{"compound": "LaBiZnO4", "space_group": "P-1", "method": "r2SCAN+rVV10", "ρ_calc [g/cc]": 6.08, "formation energy with respect to competing phases [meV/atom]": 179, "cohesive energy (E_coh) [eV atom⁻¹]": 4.98}